gaseous InMe2(CH2tBu)⁺, doublet, cation of: dimethyl(neopentyl)indium | ωB97X-D3(BJ) | smallest indium–carbon internuclear separation (central atom to ligand) 2.097 angstrom | longest center-to-ligand In–C distance 2.512 angstrom | smallest carbon–indium–carbon angle 98 ° | maximum C–In–C valence angle 159 °
gaseous In(allyl)3, name: tris(allyl)indium | ωB97X-D3(BJ) | smallest indium–carbon internuclear separation (central atom to ligand) 2.166 angstrom | longest center-to-ligand In–C distance 3.610 angstrom | smallest allyl-In-allyl angle 98 degrees | largest allyl-In-allyl angle 99 degrees